Computed values

We ran r²SCAN molecular dynamics on one impact of a neutral 50 eV Ar atom on α-cristobalite SiO2(101) with 4.9 single silanols per nm² (incident along the normal, aimed at a point 0.1 Å from the highest Si atom, on a line that passes 0.87 Å from O at the top and 1.68 Å from H 0.1 Å above the top, slab at 0 K, depths below the host's highest atom, negative above it) (remark: one trajectory, not a mean) and found that its gain in potential energy (at 27.4 fs) is 16.50 eV, its gain in potential energy (at 37 fs) is 21.12 eV, its gain in potential energy (at 65.1 fs) is 27.11 eV, its gain in potential energy (at 91.9 fs) is 25.84 eV, its gain in potential energy (at 133.4 fs) is 24.17 eV and its gain in potential energy (at 161 fs) is 24.06 eV.